At the LAK level, Lu3Pt3InSn2 (space group Amm2, #38) (remark: doubtful: it includes the strain energy of another functional's geometry) shows an energy of mixing from LuPtSn and LuPtIn in the P-62m structure of -0.097 meV/atom.